Computed values

Compound  Symmetry  Theory  Lowest zone-center optical phonon frequency (negative if imaginary) [cm⁻¹]
Zn7S3SeTe3  R3m  SevenNet-0 (machine-learned potential)  -109.5